{"formula": "L12 MnNi3", "sg": "Pm-3m", "case": "Ru substituting for Ni, 1 in 24", "xc": "r2SCAN", "remark": "doubtful", "unit-cell parameter a [Å]": 3.558, "average bond length at the dopant site (12 nearest neighbors) [Å]": 2.541, "change in average atomic volume [%]": 0.822}